Simulation summary

## NaNdGa4Se8 [Fddd]
r2SCAN+rVV10 results
electrons per atom (filled shells, Nd 5d): 1.7
electrons per atom (filled shells, Ga 4s): 1.0
band centre from the valence band top (filled shells, Ga 4s): -6.78 eV
electrons per atom (filled shells, Ga 4p): 1.7
electrons per atom (filled shells, Se 4p): 4.6
band centre from the valence band top (filled shells, Se 4p): -2.03 eV